DFT results

Formula & Symmetry & Method & Shear modulus (Hill average) [GPa] & Young's modulus (Hill average) [GPa] & Elastic constant C11 [GPa] & Elastic constant C12 [GPa] & Elastic constant C44 [GPa] & Poisson's ratio (Hill average) \\
\hline
cubic TiCr2Mn & F-43m & MACE-MPA-0 (machine-learned potential) & 57.94 & 157.0 & 342.0 & 99.45 & 33.56 & 0.355 \\